CrFe₅Si₂ in I4/mmm by PET-OMat-S (machine-learned potential) => shear modulus (Hill average) 102.0 GPa, Young's modulus (Hill average) 257.1 GPa, elastic constant C11 347.7 GPa, elastic constant C12 59.93 GPa, elastic constant C13 154.9 GPa, elastic constant C33 196.3 GPa
NaLa₂TlSe₃S in C2/m, C2/m site ordering, fraction of unlike pairs = 50% by PET-MAD-S 1.6 (machine-learned potential) => shear modulus (Hill average) 19.83 GPa, Young's modulus (Hill average) 50.27 GPa, highest zone-centre vibration of the computed cell 210.1 cm⁻¹, energy relative to the Pm order 7.658 meV/atom, Poisson's ratio (Hill average) 0.267, longitudinal speed of sound in a polycrystal 3.418 km/s
GeSi₄C₄Sn in I4̄ by GGA-PBEsol => shear modulus (Hill average) 122.4 GPa, Young's modulus (Hill average) 293.4 GPa, elastic constant C11 295.9 GPa, elastic constant C12 79.86 GPa, elastic constant C13 107.0 GPa
Y3As2 in R-3m by MACE-MPA-0 (machine-learned potential) => shear modulus (Hill average) 26.95 GPa, Young's modulus (Hill average) 69.97 GPa, elastic constant C11 103.7 GPa, elastic constant C12 32.61 GPa, elastic constant C13 38.19 GPa, elastic constant C33 94.81 GPa
Hf₆CdBi₂ in P6̄2m by SevenNet-l3i5 (machine-learned potential) (remark: doubtful: it relaxed to a cell whose proportions differ from the given one's by over 8%) => shear modulus (Hill average) 25.46 GPa, Young's modulus (Hill average) 70.97 GPa, elastic constant C11 137.1 GPa, elastic constant C12 102.6 GPa, elastic constant C13 98.27 GPa, elastic constant C33 133.0 GPa
Ba₄SnH₁₀ in I4/m by PET-MAD-S 1.6 (machine-learned potential) => shear modulus (Hill average) 20.56 GPa, Young's modulus (Hill average) 49.54 GPa, elastic constant C11 52.53 GPa, elastic constant C12 14.44 GPa, elastic constant C13 16.42 GPa, elastic constant C33 52.14 GPa
HfCoNi₄ in F4̄3m by PET-OMat-S (machine-learned potential) => shear modulus (Hill average) 89.10 GPa, Young's modulus (Hill average) 230.2 GPa, elastic constant C11 285.3 GPa, elastic constant C12 133.4 GPa, elastic constant C44 99.11 GPa, Poisson's ratio (Hill average) 0.292
PtTl₂F₆ in P3̄m1 by r²SCAN => shear modulus (Hill average) 12.17 GPa, Young's modulus (Hill average) 32.73 GPa, elastic constant C11 56.64 GPa, elastic constant C12 31.71 GPa, elastic constant C13 25.73 GPa
VCu₃ in Pm3̄m by SOGGA (remark: doubtful) => shear modulus (Hill average) 53.90 GPa, Young's modulus (Hill average) 145.2 GPa, Poisson's ratio (Hill average) 0.346, longitudinal speed of sound in a polycrystal 5.287 km/s, transverse speed of sound in a polycrystal 2.563 km/s, elastic Debye temperature 372.3 K
Ru3Cu2Al5 in P2/m by PET-OMat-S (machine-learned potential) => shear modulus (Hill average) 90.54 GPa, Young's modulus (Hill average) 228.9 GPa, Poisson's ratio (Hill average) 0.264, longitudinal speed of sound in a polycrystal 6.354 km/s, transverse speed of sound in a polycrystal 3.598 km/s, elastic Debye temperature 501.3 K
Ti2Co5NiAl4 in I4/mmm by PET-OMat-S (machine-learned potential) => shear modulus (Hill average) 73.92 GPa, Young's modulus (Hill average) 192.8 GPa, elastic constant C11 294.9 GPa, elastic constant C12 64.68 GPa, elastic constant C13 131.4 GPa, elastic constant C33 229.6 GPa
Pd₅Ni in P6̄2m by EAM (force field) => shear modulus (Hill average) 49.99 GPa, Young's modulus (Hill average) 137.7 GPa, elastic constant C11 272.3 GPa, elastic constant C12 168.6 GPa, elastic constant C13 129.9 GPa, elastic constant C33 284.0 GPa
IrPt₄Ag₃ in P3m1 by PET-OMat-S (machine-learned potential) => shear modulus (Hill average) 44.40 GPa, Young's modulus (Hill average) 122.7 GPa, elastic constant C11 266.3 GPa, elastic constant C12 152.9 GPa, elastic constant C13 118.5 GPa, elastic constant C33 244.7 GPa
Fe₅RhCu₂ in I4/mmm by MACE-MPA-0 (machine-learned potential) => shear modulus (Hill average) 48.24 GPa, Young's modulus (Hill average) 131.8 GPa, elastic constant C11 276.1 GPa, elastic constant C12 61.00 GPa, elastic constant C13 151.1 GPa, elastic constant C33 193.6 GPa
HfTaNb₂W₄ in C2/m by PET-OMat-S (machine-learned potential) => shear modulus (Hill average) 54.81 GPa, Young's modulus (Hill average) 151.4 GPa, Poisson's ratio (Hill average) 0.381, longitudinal speed of sound in a polycrystal 4.326 km/s, transverse speed of sound in a polycrystal 1.894 km/s, elastic Debye temperature 245.7 K
CdHg2ZnTe4 in R3m by vdW-DF2 => shear modulus (Hill average) 10.56 GPa, Young's modulus (Hill average) 28.18 GPa, elastic constant C11 44.19 GPa, elastic constant C12 21.15 GPa, elastic constant C13 18.44 GPa, elastic constant C33 50.83 GPa